Computed values

a regular Si-Si bond with added H near the interface of SiO2 on relaxed Si0.25Ge0.75(001), 0.7 Å into the Si0.25Ge0.75 from interface 2 by TASK (remark: one site in one model; a metastable level in HSE06; the same calculation in HSE06 missed its lab check) => (+1/0) charge transition level above the VBM of Si0.25Ge0.75 0.26 eV